First-principles data

an O vacancy near the monoclinic-ZrO2(001)/amorphous-SiO2 interface (5.9 Å into the monoclinic ZrO2 from interface 2, at a site bonded to 3 Zr) was studied in HSE06 (remark: one site in one model; this method missed its lab check), where its transition level above valence band of monoclinic ZrO2 (+2/+1) equals 3.78 eV, its transition level below conduction band of monoclinic ZrO2 (+2/+1) equals 1.43 eV, its transition level above valence band of amorphous SiO2 (+2/+1) equals 4.38 eV, its transition level below conduction band of amorphous SiO2 (+2/+1) equals 3.09 eV, its transition level above valence band of monoclinic ZrO2 (+1/0) equals 4.17 eV and its transition level below conduction band of monoclinic ZrO2 (+1/0) equals 1.04 eV.